DFT results

YScGaN3 (P3m1), on the lattice of YScInN3; PBEsol; computed smallest direct gap 1.839 eV